First-principles data

| crystal | symmetry | system | functional | remark | result |
|---|---|---|---|---|---|
| MoMnIrSi | F-43m | (110) surface, 4.2 Å film | r²SCAN | doubtful | work function 4.59 eV |
| Sc4PtAu3 | Pmmm | neutral Au vacancy (8-fold site), 32-atom cell | PBEsol | - | density of states within about 0.4 eV of the Fermi level 0.805 states/eV per atom |
| MgCd2ZnTe4 | Pmm2 | V(Mg)^0, 32-atom simulation cell, with respect to the elemental phases | SevenNet-0+D3(BJ) (machine-learned potential) | - | formation energy 2.25 eV |
| BaPtGaSnGe | Aem2 | - | PBEsol | - | formation energy -0.71 eV per atom |
| V4Ru4Ni5 (101) surface | I4/m | 10.4-Å-thick slab | r²SCAN | - | density of states within about 0.2 eV of the Fermi level 0.853 states/eV per atom |
| SrPd5Bi2 (001) surface | Immm | 5.7-Å-thick slab | HSE06 | - | work function 4.29 eV |
| D024 TiPt3 (0001) surface | - | 4.5-Å-thick slab | HSE06 | - | density of states within about 0.2 eV of the Fermi level 0.772 states/eV per atom |
| Cs4Cl3Br | Pm-3m | Se(Br), sublattice concentration 1/4 | MVS | - | calculated widest gap near the Fermi level 4.536 eV; calculated gap between filled and empty levels 0.000 eV |
| K2Sr2STe2 | Immm | - | BEEF-vdW | - | volume 38.4 Å³ per atom |
| stannite-type Cu2CdSiTe4 | - | Ta(Cd), dopant: Ta, 12.5% | r²SCAN | - | lattice constant a 6.142 Å; lattice constant c 11.89 Å; mean distance from the doped site to its 4 nearest neighbours 2.668 Å; change in volume per atom 0.126 % |
| Pd7SnP2 | Fmmm | Zn(Pd) (12-fold site), sublattice concentration 1/21 | PBEsol | - | substitution energy 1.02 eV |
| InNiO3 (001) surface | Pnma | 5.1-Å-thick slab | HSE06 | doubtful: it includes the strain energy of another functional's geometry | surface energy 1.06 J/m² |